Task: estimate the LDA result for V2CrC6 (P6/mmm) (on the lattice of V2CrB6).
Answer: D(E) averaged from about 0.2 eV below to about 0.2 eV above E_F 0.893 states/eV per atom and maximum site-projected spin moment 0.000 Bohr magnetons